{"formula": "one Ca atom on free-standing monolayer 1H-MoS2 with one S vacancy in the upper face", "xc": "HSE06+rVV10 on r2SCAN+rVV10 geometries", "remark": "not checked against measurements; an electronic state is unsure", "penetration barrier from above, relative to the landing site [eV]": 7.56, "penetration barrier from below, relative to the landing site [eV]": 6.44}
{"formula": "wurtzite MgO with 4 Be for Mg in 16 formula units", "case": "one SQS realization, zero-stress geometry, s.g. P1", "xc": "r2SCAN+rVV10", "remark": "not checked against measurements; the wurtzite cell's phonons weren't tested", "average Mg bond length [Å]": 1.957, "Mg effective coordination number": 4, "average Be bond length [Å]": 1.699, "Be effective coordination number": 3.9}
{"formula": "Ti dopant at the fcc-Cu Σ19[1-10](331) STGB", "case": "preferred segregation site, areal solute density 1/1.11 nm⁻²", "xc": "r2SCAN meta-GGA", "distance from the Ti solute to the nearest Cu atom [Å]": 2.56, "QTAIM charge of the Ti solute [e]": 1.41, "Voronoi volume of the Ti solute [Å³]": 12.7}
{"formula": "AlAs", "case": "Zn interstitial defect, q = +2", "xc": "r2SCAN meta-GGA", "direction-independent on-site spring constant k of zinc [eV/Å²]": 5.3}
{"formula": "amorphous InGaZnO4", "case": "Ga atom (neighbours O at 1.84, 1.90, 1.96, 2.00 and 2.07 Å; nearest metal Zn at 2.94 Å; 2.48 Å from the defect) at interstitial H (charge +1; as a hydroxyl; nearest metals Ga at 2.5 Å, Zn at 2.6 Å, Zn at 2.7 Å, In at 2.7 Å and Zn at 3.1 Å)", "xc": "r2SCAN ΔSCF", "remark": "not checked against measurements; a learned potential made the glass; without the cell's charged background, about 0.2 eV higher per unit of positive charge", "ΔBE(Ga 2p) relative to the Ga mean in the defect-free film [eV]": 0.17}
{"formula": "wurtzite-structure GaN alloyed with Sc at 41.7% cation-site occupancy, Sc atoms filling entire columns along c", "case": "stress-free conditions, Ga28Sc20N48 computational cell, 48 formula units reversing polarization by the lowest-barrier unconstrained path located", "xc": "r2SCAN meta-GGA", "remark": "not checked against measurements", "energy barrier to polarisation reversal, ΔEb [meV per formula unit]": 80.6}
{"formula": "Pbcn ZrO2 (010) slab in vacuum (2 cation layers)", "case": "indexed with a = 5.0 Å, b = 5.6 Å, c = 5.2 Å, no adsorbates", "xc": "r2SCAN+rVV10", "remark": "not checked against measurements; the Pbcn crystal isn't quite a minimum; the film left that phase as it relaxed, and what it became depends on the search; the k-mesh can miss a band edge", "ionisation energy (mean of both faces) [eV]": 7.58, "EA (average of both surfaces) [eV]": 3.32, "computed band gap (counting any surface states) [eV]": 4.25}
{"formula": "B substituting for Si at the (011) twin boundary in MnP-type NiSi", "case": "1.51 solute atoms per nm²", "xc": "r2SCAN + Landauer transport", "remark": "this method missed its lab check on pure metals' clean boundaries; may not be converged", "increase in resistance-area product over the clean boundary [fΩ m²]": 0, "AR [fΩ m²]": 1.83, "1 − T̄ (T̄ = mean electron transmission probability) [%]": 50.8, "ballistic Landauer conductance per unit area [×10¹⁵ S/m²]": 0.2770}
{"formula": "the reaction N2* → 2 N* on Rh(111) precovered with 9.9 O per nm²", "case": "1.01 nm² cell", "xc": "RPBE//rev-vdW-DF2", "remark": "the barrier may be too high, as the path starts above the reactants' lowest state; the layer rearranges into a higher form than its reference, and a lower one may exist; the search may have missed a lower arrangement of the layer", "intrinsic activation energy of the surface step, from the adsorbed reactant [eV]": 4.52, "energy of the activated complex relative to the reactant in the gas phase [eV]": 4.58}
{"formula": "gas-phase dissociative electron attachment e⁻ + ZnMe(Me-amd) → ZnMe + Me-amd⁻", "case": "Me-amd: N,N'-dimethylacetamidinato", "xc": "B2GP-PLYP-D3(BJ)//ωB97X-D3(BJ)", "remark": "not checked against measurements", "minimum energy thermochemically required for the reaction at 0 K [eV]": 2.00}
{"formula": "wurtzite-structure AlN with 4.17% of its cation sites occupied by Cr", "case": "fully relaxed, single Al46Cr2N48 SQS", "xc": "HSE06 hybrid DFT", "vL along c at constant D [km/s]": 10.77}
{"formula": "Cl-covered Si(111)", "case": "reaction P(SiH3)3(g) + Cl* → P(SiH3)2* + SiH3Cl(g) (exchange with a surface group; the two bonds swap partners) at a surface Si atom, 1.15 nm² cell", "xc": "r2SCAN+rVV10", "remark": "its k-points omit Γ, so the gap may be too wide", "computed gap between the highest occupied and lowest unoccupied levels of the unreacted thin slab (surface states included) [eV]": 1.19, "computed E_gap (thin slab, incl. surface states, TS) [eV]": 1.21, "computed E_gap (thin slab, incl. surface states, after reaction, any gas product removed) [eV]": 1.17}
{"formula": "bare Ru(0001)", "case": "(diisopropylamino)silane adsorbed on a full inhibitor layer of aniline (bound by aniline → C6H6N* + ½ H2; 1.9 per nm²), less one molecule per cell,, 1.57 nm² cell, gas at 10 Pa", "xc": "transition-state theory on optB88-vdW//r2SCAN+rVV10", "remark": "not checked against measurements; with estimated vibrations", "log10 of the equilibrium fractional coverage of the molecular (non-dissociated) precursor state at 250 °C, ignoring its reactions": 0.0}
{"formula": "4H-SiC", "sg": "P63mc", "case": "Na on Si's site, on the 2a site with 4 C neighbours at a mean 1.88 Å", "xc": "DD-RSH-CAM", "shortest Na–C bond length, q = +1 [Å]": 2.22, "sodium displacement from the lattice site in the +1 charge state [Å]": 0.04, "shortest Na–C bond length, q = 0 [Å]": 2.20, "sodium displacement from the lattice site in the 0 charge state [Å]": 0.06, "shortest Na–C bond length, q = -1 [Å]": 2.18, "sodium displacement from the lattice site in the -1 charge state [Å]": 0.09}
{"formula": "addition MoO2I2(g) + H2(g) → Mo(OH)2I2(g)", "xc": "PW6B95-D3(BJ)//ωB97X-D3(BJ)", "remark": "not checked against measurements", "ΔH_rxn at 298 K [kJ/mol]": 2.0}
{"formula": "clean W(110)", "case": "reaction HfCp(OMe)3 → C8H13HfO3* + H* (by C-H scission; HfCp(OMe)3 = (cyclopentadienyl)trimethoxohafnium) at a full inhibitor layer of bis(dimethylamino)dimethylsilane (bound by SiMe2(NMe2)2 → SiC4H12N* + C2H6N*; 1.3 per nm²), less one molecule per cell,, A = 1.48 nm², P = 10 Pa", "xc": "transition-state theory on optB88-vdW//r2SCAN+rVV10", "remark": "not checked against measurements; with estimated vibrations", "log10 of the net turnover frequency in s⁻¹ at 150 °C, neglecting competing reactions": 4.1, "log10 of the net turnover frequency in s⁻¹ at 250 °C, neglecting competing reactions": 4.1, "log10 of the net turnover frequency in s⁻¹ at 350 °C, neglecting competing reactions": 4.1}
{"formula": "*Ta(CH3)3Cl + *AlH(CH3)2Cl → *Ta(CH3)4Cl + *AlH(CH3)Cl on Al-terminated Al3Ta(110)", "xc": "harmonic transition-state theory on optB88-vdW//rev-vdW-DF2", "remark": "the same calculation in rev-vdW-DF2 missed its lab check on barriers; close to its periodic image, so may depend on the cell's size", "base-10 logarithm of the per-site forward rate constant in s⁻¹ at 200 °C and unit coverages": -10.0, "base-10 logarithm of the per-site forward rate constant in s⁻¹ at 300 °C and unit coverages": -6.3, "base-10 logarithm of the per-site forward rate constant in s⁻¹ at 400 °C and unit coverages": -3.7, "log10(k_rev/s⁻¹) at 300 °C, per site at unit coverages": 1.9}
{"formula": "amorphous In-Ga-Zn-O (In:Ga:Zn = 1:1:2)", "case": "Zn atom (bonded to 4 O; 3.52 Å from the defect) at interstitial H (charge -1; as a hydroxyl; nearest metals Zn at 2.5 Å, Zn at 2.6 Å, Ga at 2.9 Å, In at 3.4 Å and Ga at 3.5 Å)", "xc": "HSE06 on r2SCAN geometries", "remark": "such values missed their lab check; a learned potential made the glass; metals trap two of the electrons, and in HSE06 such forms are almost never as stable as charge +1", "⁶⁷Zn quadrupolar coupling constant C_Q [MHz]": -14.5}
{"formula": "free-standing (001) slab of tetragonal (P42/nmc) Hf0.5Zr0.5O2 with 6 cation layers", "case": "indices defined for lattice constants 3.6, 3.6, 5.2 Å, hafnium and zirconium occupying alternate planes, double-sided adsorption with 2 NH3 per side in a 26 Å² cell", "xc": "one-shot HSE06 on r2SCAN+rVV10 orbitals and geometries", "remark": "not checked against measurements; it may have no barrier to the lower form; only metastable", "surface energy per unit area (mean of both faces, relative to the crystal and free NH3 at 0 K) [J m⁻²]": 0.64, "E − E_ref (ref.: bulk monoclinic P21/c with isolated NH3 at 0 K) [meV per cation]": 297.2, "average adsorption energy E_ads per NH3 molecule, referenced to the clean slab (negative if favourable) [eV]": -0.523}
{"formula": "the aqueous cleavage of the Si-O bond of Si(CH3)(OH)2-OSiH3 (a cluster model of a low-k organosilicate) by HCl", "case": "3 further explicit waters, etchant at 1 mol/L, its parts already together, associative path", "xc": "PBE0-D3(BJ)/SMD//B3LYP-D4", "remark": "this method missed its lab check; the change with temperature is unreliable", "log₁₀(k_TST/s⁻¹) per bond (80 °C, [preassociated etchant] = 1 M)": -1.4}
{"formula": "Dy2O3", "sg": "Ia-3", "case": "Mo on Dy's site, on the 8a site with 6 O neighbours at a mean 2.28 Å", "xc": "DD-RSH-CAM", "remark": "less sure for a partly filled d or f shell; the host's gap may be too wide", "transition level ε(3+/2+) measured from the VBM [eV]": 2.48, "transition level ε(3+/2+) measured down from the CBM [eV]": 4.26, "transition level ε(2+/+) measured from the VBM [eV]": 3.30, "transition level ε(2+/+) measured down from the CBM [eV]": 3.43, "transition level ε(+/0) measured from the VBM [eV]": 4.04, "transition level ε(+/0) measured down from the CBM [eV]": 2.70}
{"formula": "native oxide of tungsten, modeled as amorphous WO3 with 4.1 OH per nm²", "case": "reaction Hf(NMe2)4 → HfC8H24N4(H2)* (in which the surface's O-H bond parts, with what it took from the surface in brackets; Hf(NMe2)4 = tetrakis(dimethylamido)hafnium) at a full inhibitor layer of trimethoxy(propyl)silane (bound by Si(nPr)(OMe)3 + H* → SiC5H13O2* + CH4O; 2.0 per nm²), less one molecule per cell,, A = 1.46 nm², P = 10 Pa", "xc": "transition-state theory on HSE06-D3(BJ)//r2SCAN+rVV10", "remark": "not checked against measurements; from a constrained structure, not a true saddle; one patch of a glass that a learned potential made; the final products' energy is unknown; with estimated vibrations", "log10 of the net turnover frequency in s⁻¹ at 150 °C, neglecting competing reactions": -41.0, "log10 of the net turnover frequency in s⁻¹ at 250 °C, neglecting competing reactions": -34.3, "log10 of the net turnover frequency in s⁻¹ at 350 °C, neglecting competing reactions": -29.7}
{"formula": "neutral Sr atom interacting with a neutral In atom in vacuum", "case": "lowest-energy state found, zero impact parameter, as a function of c.m. collision energy", "xc": "scalar-relativistic PBE0", "remark": "not checked against measurements", "distance of closest approach at 1000 eV [Å]": 0.688, "distance of closest approach at 3000 eV [Å]": 0.4833}
{"formula": "gaseous TiHF", "case": "name: fluorohydridotitanium", "xc": "PBE0-D3(BJ)//ωB97X-D3(BJ)", "remark": "not checked against measurements; a ground state's spin is unsure", "adiabatic electron affinity Eea [eV]": 0.65, "VDE of the anion [eV]": 0.69}
{"formula": "the gas-phase dissociative electron attachment e⁻ + Si(O)H → SiO + H⁻", "xc": "PBE0-D3(BJ)//ωB97X-D3(BJ)", "remark": "not checked against measurements", "minimum energy thermochemically required for the reaction at 0 K [eV]": 0.46}
{"formula": "amorphous In-Ga-Zn-O (In:Ga:Zn = 4:2:3)", "case": "O atom (bonded to 2 In and 1 Ga; to 3 In and 1 Ga without the defect; 2.46 Å from the defect) at an O vacancy (charge +2; the missing O was bonded to 4 In; nearest metals In at 2.3 Å, In at 2.3 Å, In at 2.6 Å, In at 2.6 Å and In at 3.3 Å)", "xc": "r2SCAN meta-GGA", "remark": "not checked against measurements; a learned potential made the glass; without the cell's charged background, about 0.2 eV higher per unit of positive charge; with the core hole its sign may differ", "O 1s XPS binding energy shift (initial-state approximation) referenced to the mean of all O sites in the defect-free film [eV]": 0.11, "O 1s binding energy shift without final-state effects, relative to the same atom in the absence of the defect [eV]": 0.50}
{"formula": "bare β-Ga2O3(010)", "case": "ligand transfer O* + NbF5 → O-NbF4* + F*, which hands F to a top Ga atom (originally bonded to 3 O), 1.37 nm² cell", "xc": "ωB97M-V//r2SCAN+rVV10", "remark": "not checked against measurements; a ligand has nearly transferred in the adsorbed state; the surface is metastable, as it has a lower form", "adsorption energy of the reactant in the initial state, negative when bound [eV]": -3.60}
{"formula": "amorphous Al2O3 with 7.2 OH/nm²", "case": "iodoethane adsorbed, slab cell with a surface area of 1.11 nm²", "xc": "transition-state theory on r2SCAN+rVV10", "remark": "not checked against measurements; one patch of a glass that a learned potential made; the slab has a lower form", "activation energy for molecular desorption from the Arrhenius equation at 250 °C [eV]": 0.55, "log10(A_des / s⁻¹) for molecular desorption at 250 °C": 16.4, "common logarithm of k_des in s⁻¹ for the molecularly adsorbed species leaving intact at 150 °C": 9.9, "common logarithm of k_des in s⁻¹ for the molecularly adsorbed species leaving intact at 250 °C": 11.2, "common logarithm of k_des in s⁻¹ for the molecularly adsorbed species leaving intact at 350 °C": 12.0, "common logarithm of k_des in s⁻¹ for the molecularly adsorbed species leaving intact at 450 °C": 12.6}
{"formula": "amorphous Ga-Zn-O with Ga:Zn = 2:1", "case": "Zn atom (neighbours O at 1.96, 1.99, 2.08 and 2.32 Å; nearest metal Ga at 2.78 Å; 1.64 Å from the defect) at an O vacancy (charge +1; the missing O was bonded to 2 Ga and 1 Zn; nearest metals Zn at 1.6 Å, Ga at 1.7 Å, Ga at 2.7 Å, Ga at 3.2 Å and Ga at 3.5 Å)", "xc": "LAK on r2SCAN geometries", "remark": "not checked against measurements; a learned potential made the glass; the isotropic part lacks core polarization; this form is never the stable one in HSE06", "isotropic value of the ⁶⁷Zn hyperfine A tensor [MHz]": 117, "⁶⁷Zn hyperfine principal value (smallest in magnitude) [MHz]": 108, "intermediate-magnitude ⁶⁷Zn A-tensor principal component [MHz]": 109, "principal value of A(⁶⁷Zn) with the largest magnitude [MHz]": 135}
{"formula": "C interstitial at the coincidence-site-lattice interface between tetragonal WSi2(110) and N-terminated TiN(111)", "case": "Γ = 1/0.71 atoms/nm², 4:9 interface supercell, twisted by 0.2°, TiN lattice strained 1.2% and 0.4%", "xc": "RPBE", "remark": "not checked against measurements; an idealized interface, with no sites tried inside the TiN", "interstitial segregation energy from bulk WSi2 at the lowest-energy segregation site (negative if exothermic) [eV]": -3.48}
{"formula": "H_i in a-In-Ga-O (In:Ga = 1:2)", "case": "simulation cell of 180 atoms, sample ID 3", "xc": "HSE06 hybrid DFT", "remark": "a learned potential made the glass; the activation energy is too high, to judge by measurements", "long-range migration barrier from the lowest-energy site, charge state +1 [eV]": 1.16}
{"formula": "AlMe2Cl adsorbed on bare diamond(100), with symmetric dimers (2×1)", "case": "coverage 0.99 per nm², reacted: split into AlCH2Cl (on C), CH3 (on C) and H (on C), 1 Al-C and 1 C-H bonds opened", "xc": "rev-vdW-DF2//r2SCAN+rVV10", "remark": "the same calculation in r2SCAN+rVV10 missed its lab check; counts from the monomer, though the vapour can be largely dimers; other products may be lower", "reaction energy for chemisorption from the gas, with reaction at the surface (negative = exothermic) [eV]": -6.49}